According to DFT (r2SCAN), Sr3Pd8Zn (R3m) has a Bader volume averaged over Sr sites of 17.4 Å3, a Bader volume averaged over Pd sites of 20.3 Å3 and a Bader volume averaged over Zn sites of 17.9 Å3.
At the DFT (r2SCAN) level, HfZrCu2Ga2 (P-6m2) shows a n(Ga 4s) per atom summed over filled states of 1.2, an occupied Ga 4s band centre relative to E_F of -6.97 eV, a n(Ga 4p) per atom summed over filled states of 2.6 and an occupied Ga 4p band centre relative to E_F of -2.78 eV.